Within GGA-PBEsol, the (11$\bar{2}$0) face of Al1 C1 N1 Nb1 in P3m1, trigonal (9.7 Å thick) is found to have a density of states within about 0.2 eV of the Fermi energy of 0.350 states/eV per atom.